Simulation summary

At the HSE06 level, oxygen-vacancy–fluorine complex near the interface of an amorphous HfO2 film on amorphous In3GaZn2O8 (2.9 Å deep in a-In3GaZn2O8, measured from interface 1) (remark: one site in one model; shallow levels aren't counted) shows a stable charge state q for any EF in the a-In3GaZn2O8 gap of 1 e.
According to rev-vdW-DF2 on r²SCAN+rVV10 geometries, one Ar atom in ordinary-density a-SiO2 constructed with a bond-switching algorithm (lowest-energy site in one cell, centered 3.12 Å from the nearest atom of the pristine glass, shortest contact Ar–O 3.16 Å) (remark: not checked against measurements; the glass is a bond-switching model) has an incorporation energy relative to the isolated gas species (negative if bound) of -0.21 eV.
According to RPBE on rescaled rev-vdW-DF2 geometries, a substitutional Zn atom in the top layer of Ir(100) (remark: the same calculation in rev-vdW-DF2 missed its lab check on pure metals; the real surface reconstructs, unlike this one) has a substitution energy of Zn for Ir relative to bulk Zn and bulk Ir of -0.85 eV and an E_seg (vs. equivalent site 3.8 Å deep, negative when this site is preferred) of -0.87 eV.
According to HSE06 (partly with r²SCAN force constants) + T-matrix and Boltzmann transport, Zn at the Ga position in alpha-Ga2O3 (q = -1, without phonon-carrier scattering, orientational average) (remark: the same calculation in r2SCAN missed its lab check on dopants that give free carriers; the defect's scattering is probably a little low) has a κ_lat(300 K) at a defect concentration of 1×10¹⁷ cm⁻³ of 14.7 W/(m K), a lattice thermal conductivity at 300 K for a defect concentration of 1 × 10¹⁸ cm⁻³ of 14.7 W/(m K), a lattice thermal conductivity κl (300 K, 1e19 defects/cm³) of 14.7 W/(m K), a lattice thermal conductivity at 300 K for a defect concentration of 1 × 10²⁰ cm⁻³ of 14.4 W/(m K) and a lattice thermal conductivity (LTC) with 1 × 10^21 defects/cm^3 at T = 300 K of 12.3 W/(m K).
At the harmonic transition-state theory on rev-vdW-DF2 level, the SiH3SiH2* fragmentation step giving SiH3* + SiH2* on an Cu(111) slab (remark: this method missed its lab check on barriers) shows a base-10 logarithm of the forward reaction rate constant in s⁻¹ at 200 °C of 11.3, a base-10 logarithm of the forward reaction rate constant in s⁻¹ at 300 °C of 11.6, a base-10 logarithm of the forward reaction rate constant in s⁻¹ at 400 °C of 11.8 and a lg(k_rev/s⁻¹) at 300 °C, site-normalised, unit coverages of 11.2.
At the r²SCAN+rVV10 level, a free-standing (101) film of 5 cation layers cut from tetragonal (P42/nmc) HfO2 (indexed on a 3.6 × 3.6 × 5.2 Å cell, with 1 NH3 taken up on each face per 45 Å² cell) (remark: not checked against measurements; it may have no barrier to the lower form; only metastable) shows a mean cation–O bond length for 4-coordinate O at the surface of 2.21 Å and a ⟨q_Bader⟩ of surface O_4c of -1.34 e.
At the r²SCAN on r²SCAN+rVV10 geometries level, a surface O atom (bonded to 2 Al, and to Si of the adsorbate; accepting an H bond from O; 0.2 Å above the adsorbate-free surface's top heavy atom) beside the adsorbed product of the step O-H* + SiPh(OMe)3 → O-SiPh(OMe)2* + MeOH on hydroxylated α-Al2O3(0001) slab carrying 15.3 bridging OH groups per square nanometer of surface (coverage = 0.73/nm2) (remark: the product may have lower forms) shows a ground-state Bader charge of O of -1.63 e and a Bader charge on core-ionised O, counting the hole's positive charge of -0.93 e.
According to transition-state theory on rev-vdW-DF2//r²SCAN+rVV10, the reaction CH3(g) + H* → CH4(g) (abstraction by a radical) at a surface C atom on H-covered 4H-SiC(000-1) (0.98 nm² cell) (remark: r2SCAN+rVV10 missed its lab check on barriers) has a log10 r (r in s⁻¹ per free site), from the gas phase at 1 Torr and 1100 °C of 4.1, a log10 r (r in s⁻¹ per free site), from the gas phase at 1 Torr and 1350 °C of 4.2 and a log10 r (r in s⁻¹ per free site), from the gas phase at 1 Torr and 1600 °C of 4.3.